First-principles data

formula	symmetry	system	method	remark	IP [eV]	experiment
Pb5SSe2Te2	R3m	(11-20) surface, 8.8 Å film	vdW-DF-C09	-	4.80	-
InSb(110) surface	-	13.8 Å thick	DFT (PBEsol)	-	4.53	ionisation energy 4.77 eV (single crystal, (110) face, 300 K, p-type, 5e14 cm-3, photoelectric emission)
ordered In0.5Al0.5N	-	(010)-oriented slab, roughly 12 angstroms thick, using the ordered phase's crystallographic axes, outermost indium atoms replaced by yttrium	DFT (PBE)	-	3.02	-
HfTiS4	C2/c	sheet, 1 layer	r²SCAN+D3(BJ)	-	6.41	-
3R-MoSe2	R3m	sheet, 3 layers	DFT (PBE)	doubtful	4.84	-
ilmenite-type MgO3Si(0001) surface	-	4.6 Å thick	DFT (PBE)	-	4.49	-
Na3S4Sb(001) surface	I-43m, #217	14.2 Å thick	DFT-LDA	-	6.19	-
ordered In0.75Ga0.25Se	Pm, #6	free-standing 2D crystal, 1-layer-thick film	HSE06 hybrid DFT	doubtful	6.42	-